{"formula": "LaAuAlGa5", "sg": "P4mm", "xc": "LDA", "density of states within about 0.4 eV of the Fermi level [states/eV per atom]": 0.296}
{"formula": "Ni3VSe4", "sg": "P-43m", "case": "Ta at the vanadium position, 1-in-4 replacement", "xc": "r2SCAN", "density of states within about 0.4 eV of the Fermi level [states/eV per atom]": 0.845}
{"formula": "GaIrFeTi", "sg": "F-43m", "xc": "HSE12s", "calculated band gap [eV]": 1.7}
{"formula": "Ni3PtFe4", "sg": "P4/mmm", "case": "Zn at the Ni position (site 1 of 3), 1-in-12 replacement", "xc": "r2SCAN", "density of states within about 0.4 eV of the Fermi level [states/eV per atom]": 0.622, "spin polarisation near the Fermi level [%]": -55.41, "net spin moment of the cell [μB]": 55.66, "largest spin moment on one atom [μB]": 3.035}
{"formula": "Sc3Y3MgSe8", "sg": "R-3m", "case": "neutral Sc vacancy, 30-site supercell", "xc": "r2SCAN", "density of states within about 0.4 eV of the Fermi level [states/eV per atom]": 0.265}
{"formula": "(11-20) LuLiSTe surface", "sg": "P3m1", "case": "t_film = 10.2 Å", "xc": "AM05", "ionization energy [eV]": 4.8}
{"formula": "ordered Cu2SiSe0.5S2.5", "sg": "Cm", "xc": "SCAN0", "remark": "doubtful: it includes the strain energy of another functional's geometry", "energy of mixing from Cu2SiS3 and Cu2SiSe3 in the Cmc21 structure [meV/atom]": 0.685}
{"formula": "HfMoCN", "sg": "P31m", "xc": "HSE06", "density of states within about 0.4 eV of the Fermi level [states/eV per atom]": 0.329}
{"formula": "MnMoV2", "sg": "Fm-3m", "case": "Zn at the Mn position, 1-in-8 replacement", "xc": "AM05", "density of states within about 0.4 eV of the Fermi level [states/eV per atom]": 0.725}
{"formula": "(001) Al3YO6 surface", "sg": "C2/c", "case": "t_film = 10.2 Å", "xc": "r2SCAN", "electron affinity [eV]": 2.1}
{"formula": "Ga4Ca", "sg": "I4/mmm", "case": "Na at the Ca position, 1-in-9 replacement", "xc": "r2SCAN", "lattice constant a [Å]": 4.307, "lattice constant c [Å]": 10.70, "mean distance from the doped site to its 16 nearest neighbours [Å]": 3.352, "change in volume per atom [%]": -0.036}
{"formula": "AlRhMo2", "sg": "P4/mmm", "xc": "HSE06", "calculated band gap [eV]": 0.0}
{"formula": "ordered Hg0.75Cd0.25Se0.25S0.25Te0.5", "sg": "Pm", "xc": "PBEsol", "formation energy [eV per atom]": -0.2}
{"formula": "Al6C3N2", "sg": "R-3m", "case": "In at the Al position (next to 1 C and 3 N), 1-in-18 replacement", "xc": "r2SCAN", "lattice constant a [Å]": 3.277, "lattice constant c [Å]": 40.65, "mean distance from the doped site to its 4 nearest neighbours [Å]": 2.202, "change in volume per atom [%]": 2.262}
{"formula": "NpS", "sg": "Fm-3m", "case": "(001) surface, 8.1 Å film", "xc": "PBEsol+D4", "calculated band gap [eV]": 0.0}
{"formula": "AuCs4HCl2", "sg": "P2/m", "case": "S at the Cl position (site 1 of 2), 1-in-8 replacement", "xc": "r2SCAN", "substitution energy [eV]": 3.3}
{"formula": "PdK5O2I", "sg": "P4/mmm", "case": "Sr at the K position (14-fold site), 1-in-20 replacement", "xc": "MS1", "remark": "doubtful: it includes the strain energy of another functional's geometry", "substitution energy [eV]": -0.3}
{"formula": "AgScS2", "sg": "P3m1", "xc": "HSE06", "lattice constant a [Å]": 3.784, "lattice constant c [Å]": 6.779, "density [g/cm³]": 4.286, "mean distance to the nearest neighbour [Å]": 2.518, "mean distance from Sc to its 6 nearest neighbours [Å]": 2.592}
{"formula": "KBiSeTe", "sg": "R3m", "case": "P substituting for Se, 1 in 7", "xc": "r2SCAN", "substitution energy [eV]": 2.4}
{"formula": "(11-20) ordered Mg0.5Cd0.25Hg0.25Te surface", "sg": "P3m1", "case": "t_film = 9.2 Å", "xc": "vdW-DF2", "remark": "doubtful: it includes the strain energy of another functional's geometry", "surface energy [J/m²]": 0.3}
{"formula": "SnIn2CdO6", "sg": "R3", "case": "neutral O vacancy (site 1 of 2), 30-site supercell", "xc": "LDA", "calculated widest gap near the Fermi level [eV]": 0.287, "calculated gap between filled and empty levels [eV]": 0.287}
{"formula": "ordered Cs0.5Rb0.5Au", "sg": "Fm-3m", "case": "Ba at the Cs position, 1-in-8 replacement", "xc": "PBEsol", "calculated gap between filled and empty levels [eV]": 0.000}
{"formula": "14H-PbI2", "sg": "P3m1", "case": "two-dimensional (2D) nanosheet, N = 2 layers", "xc": "HSE06+BSE", "binding energy of the lowest direct exciton [eV]": 0.467}
{"formula": "Co2TeO3Cl2", "case": "two-dimensional (2D) nanosheet", "xc": "PBEsol", "electron affinity [eV]": 5.9}